DFT results

Task: estimate the r2SCAN+U shifted to the HSE06 gap result for Ca₂MnVO₇ (Cm, #8).
Answer: energy at which direct absorption first reaches 1 per micrometre 3.39 eV, calculated E_onset − Eg 0.05 eV, energy at which direct absorption first reaches 10 per micrometre 3.88 eV, optical absorption coefficient for vertical transitions at a wavelength of 589 nm 0.00 per μm and theoretical maximum power conversion efficiency of a 0.5 μm thick solar cell from direct absorption 1.6 %

Task: estimate the r2SCAN+rVV10 shifted to the HSE06 gap result for BaPu₂Cl₈ (P1̄, #2).
Answer: energy at which direct absorption first reaches 1 per micrometre 3.40 eV, calculated E_onset − Eg 0.06 eV, energy at which direct absorption first reaches 10 per micrometre 5.82 eV, optical absorption coefficient for vertical transitions at a wavelength of 589 nm 0.00 per μm and theoretical maximum power conversion efficiency of a 0.5 μm thick solar cell from direct absorption 1.6 %

Task: estimate the r2SCAN shifted to the HSE06 gap result for La4Ti3O12 (R-3).
Answer: energy at which direct absorption first reaches 1 per micrometre 4.64 eV, calculated E_onset − Eg 0.06 eV, energy at which direct absorption first reaches 10 per micrometre 4.85 eV, optical absorption coefficient for vertical transitions at a wavelength of 589 nm 0.00 per μm and theoretical maximum power conversion efficiency of a 0.5 μm thick solar cell from direct absorption 0.0 %

Q: What does r2SCAN+U shifted to the HSE06 gap give for CsK₂CrF₆ (P2₁/c, #14)?
A: The energy at which direct absorption first reaches 1 per micrometre is 8.39 eV, the calculated E_onset − Eg is 2.40 eV, the energy at which direct absorption first reaches 10 per micrometre is 8.62 eV, the optical absorption coefficient for vertical transitions at a wavelength of 589 nm is 0.00 per μm and the theoretical maximum power conversion efficiency of a 0.5 μm thick solar cell from direct absorption is 0.0 %.